Simulation summary

| crystal | symmetry | method | transverse speed of sound in a polycrystal [km/s] | elastic Debye temperature [K] |
|---|---|---|---|---|
| Zn2SiGeSb4 | I-4 | PET-MAD-S 1.6 (machine-learned potential) | 2.315 | 252.7 |
| Cu2ScInS3Te | #1 | PBEsol | 2.029 | 243.4 |
| YSc2InN4 | #111 | PET-MAD-S 1.6 (machine-learned potential) | 2.982 | 398.6 |
| ScHf3Zr | #8 | PET-OMAD-S (machine-learned potential) | 1.772 | 212.2 |
| BaSr3ZnCd | Amm2 | PET-MAD-S 1.6 (machine-learned potential) | 1.661 | 159.5 |
| Lu2B | #225 | PBEsol | 1.840 | 228.0 |
| SnGeSi2O8 | Cmm2 | PBEsol | 5.074 | 799.1 |
| MgZnCd2STe3 | Pm | PET-MAD-S 1.6+D3(BJ) (machine-learned potential) | 1.789 | 193.0 |
| Ge2O3 | P21/c | PBEsol | 3.539 | 528.0 |
| In3Ga3Sb2As4 | Cm | PBEsol | 2.273 | 250.5 |
| Ba4Tl3InBi2As2 | Cm | MACE-MPA-0+D3(BJ) (machine-learned potential) | 1.573 | 157.7 |
| Li3Ti3Ir3Sn2Si | #44 | PBEsol | 2.925 | 398.3 |